Within r2SCAN, a tungsten interstitial defect in cubic boron nitride (zero net charge) is found to have a distance from W to B (the nearest B) of 1.91 Å, a stretching force constant between W and B (the nearest B) of 28.6 eV/Å², a distance from W to B (the 2nd to 3rd nearest B) of 1.94 Å, a stretching force constant between W and B (the 2nd to 3rd nearest B) of 23.2 eV/Å², a distance from W to B (the 4th nearest B) of 1.99 Å and a stretching force constant between W and B (the 4th nearest B) of 18.1 eV/Å².